DFT results

formula & method & migration barrier [eV] \\
\hline
oxygen diffusion via Si⁰–Si²⁺–O in Si(001)/SiO₂ interface model B (entry 28, d(Si–Si) = 2.36 Å, ∠Si–O–Si = 143°) for charge q = +1 & hybrid DFT (HSE06) & 6.07 \\
B migration along Si¹⁺–O–Si⁴⁺ at the Si(110)/SiO₂ interface (model A, crossing 34, Si–O–Si angle 164°) under +0.7% strain & HSE06 (VASP, on relaxed structures, mesh: 1, relaxer: hse06) & 1.21 \\